{"compound": "Ga2In4N3As3", "space_group": "Cm", "method": "PET-OMAD-S (machine-learned potential)", "bulk modulus [GPa]": 86}
{"compound": "ZnHgSe2", "space_group": "P63mc", "method": "PBEsol", "bulk modulus [GPa]": 56}
{"compound": "AlGaSe3", "space_group": "R-3", "method": "PBEsol", "bulk modulus [GPa]": 76}
{"compound": "HfMoSe2Te2", "space_group": "P2/m", "method": "MACE-MPA-0 (machine-learned potential)", "bulk modulus [GPa]": 27}
{"compound": "Cd5ZnS3Se3", "space_group": "P3m1", "method": "Stillinger-Weber (force field)", "bulk modulus [GPa]": 63}
{"compound": "In2KCSb", "space_group": "P4mm", "method": "PET-OMat-S (machine-learned potential)", "bulk modulus [GPa]": 24}
{"compound": "BaCaTi2O6", "space_group": "Pm", "method": "rigid-ion Morse (force field)", "remark": "doubtful", "bulk modulus [GPa]": 169}
{"compound": "Mo2NbSi6", "space_group": "C222", "method": "MACE-MPA-0 (machine-learned potential)", "bulk modulus [GPa]": 248}
{"compound": "Ni3Co3FeMn", "space_group": "P-4m2", "method": "PET-OMat-S (machine-learned potential)", "bulk modulus [GPa]": 168}
{"compound": "NbZr2TiSi4", "space_group": "Pm", "method": "SevenNet-0 (machine-learned potential)", "bulk modulus [GPa]": 150}
{"compound": "GaBP2", "space_group": "P-4m2", "method": "PBEsol", "bulk modulus [GPa]": 117}
{"compound": "NiPd", "space_group": "P4/nmm", "method": "PET-OMat-S (machine-learned potential)", "bulk modulus [GPa]": 179}
{"compound": "Al2Ga3P2Sb3", "space_group": "Imm2", "method": "PET-MAD-S 1.6 (machine-learned potential)", "bulk modulus [GPa]": 59}
{"compound": "Cd2Zn2S3Se", "space_group": "Pm", "method": "PET-OMAD-S+D3(BJ) (machine-learned potential)", "bulk modulus [GPa]": 67}
{"compound": "ZnCdTe2", "space_group": "I-42d", "method": "PBE", "bulk modulus [GPa]": 40}
{"compound": "MoW3O8", "space_group": "P-6m2", "method": "rVV10", "bulk modulus [GPa]": 110}